{"formula": "hexagonal SnMg2F6", "sg": "P-62m", "xc": "SevenNet-0 (machine-learned potential)", "Voigt–Reuss–Hill shear modulus [GPa]": 22.27, "E_Hill [GPa]": 59.18, "elastic stiffness c11 [GPa]": 94.88, "elastic stiffness c12 [GPa]": 50.73, "elastic stiffness c13 [GPa]": 35.00, "elastic stiffness c33 [GPa]": 90.04}
{"formula": "monoclinic BaCaN4", "sg": "C2", "case": "+3% [001]/[010] shear strain", "xc": "r2SCAN", "⟨d_NN⟩ [Å]": 1.643, "smallest first-neighbour distance of barium [Å]": 2.590, "distance from barium to the furthest atom in its first coordination sphere [Å]": 3.039}
{"formula": "Al3Se4", "sg": "R-3m", "case": "on the lattice of In3Se4", "xc": "optB88-vdW", "density of states N(E) averaged over approximately E_F ± 0.2 eV [states/eV per atom]": 0.194}
{"formula": "hexagonal SbSeBr", "sg": "P63mc", "xc": "r²SCAN+D3(BJ)", "calculated minimum vertical band gap [eV]": 1.148}
{"formula": "Ag3SO4F", "sg": "P-43m", "xc": "HSE06", "calculated energy gap [eV]": 2.59}
{"formula": "orthorhombic MgLa3N", "sg": "Pmmm", "case": "(010) plane strained biaxially by -1%", "xc": "v2-sregTM", "density of states N(E) averaged over approximately E_F ± 0.2 eV [states/eV per atom]": 1.048}
{"formula": "orthorhombic AgCuCoSn", "sg": "Pmmm", "xc": "optB88-vdW", "minimum optical phonon frequency ω_min at the Γ point (imaginary modes negative) [cm^-1]": 59.37}
{"formula": "Ta2Zn", "sg": "Fmmm", "xc": "PBEsol", "density of states N(E) averaged over approximately E_F ± 0.2 eV [states/eV per atom]": 0.789, "Fermi velocity averaged over the Fermi surface [10⁵ m/s]": 4.535}